compound, space group, functional, r2SCAN high-frequency relative permittivity
KAuTe₂, "P4/mbm, tetragonal", r²SCAN, 9.52
NaSbSe₂, "Cc, monoclinic", r²SCAN, 9.38
scheelite HfGeO₄, -, r²SCAN, 4.34
ordered Sr₀.₂₅Ca₀.₇₅BrF, "P4mm, tetragonal", r²SCAN, 3.14
NaBiO₂, "C2/c, monoclinic", r²SCAN, 4.92
Na₃AlAs₂, "Ibam, orthorhombic", r²SCAN, 6.43
K₅(NO₂)(OH)₄, "P1, triclinic", r²SCAN, 2.28
CsB3O5, P41212, r²SCAN, 2.23
PbO, P213, r²SCAN, 6.14
BaAg2Te2, P-3m1, r²SCAN, 8.14
BeCN2, I-4m2, r²SCAN, 3.52
InGa₂Se₂S, "P1, triclinic", r²SCAN, 6.66
LuYAl₂O₆, "Pmc2₁, orthorhombic", r²SCAN, 3.83
CuAuI₂, "I4̄2d, tetragonal", r²SCAN, 7.33
Cs₂SiSbP, "P1̄, triclinic", r²SCAN, 6.06
Cs₄MgBr₆, "P4/mnc, tetragonal", r²SCAN, 2.61
ordered Hg₀.₂₅Zn₀.₇₅O, "I4̄m2, tetragonal", r²SCAN, 4.79
CdZnSi2As4, I-4, r²SCAN, 11.24
TlLaO₂, "R3̄m, rhombohedral", r²SCAN, 5.91
RbK₃S₃Cl₂, "Pmn2₁, orthorhombic", r²SCAN, 3.08
CsTlCl₂, "Fm3̄m, cubic", r²SCAN, 3.70
AgBiO₂, "R3̄m, rhombohedral", r²SCAN, 5.99
AgAlSiTe4, I-4, r²SCAN, 8.69
Bi2Be2O5, C2/c, r²SCAN, 5.47